DFT results

Task: estimate the r2SCAN result for orthorhombic sodium hydroxide (space group Pbcm, No. 57).
Answer: formation enthalpy -1.44 eV atom⁻¹
Measurements on NaOH (Cmcm) find a formation enthalpy of -425.61 kJ/mol (298.15 K).

Q: What does r2SCAN give for the (010) surface of LiMgPO4 (space group Cmcm)?
A: The VBM depth below vacuum is 7.74 eV.

Task: estimate the LDA against the same structure result for rhombohedral ZIS (space group R3m, No. 160) (compare: structure).
Answer: relative energy ΔE_LDA with respect to the trial's reported lower-energy structure 66 meV per atom

Q: What does r2SCAN give for monoclinic Al₂Mg₃O₆ (space group C2/m, No. 12)?
A: The G is 128 GPa and the E is 306 GPa.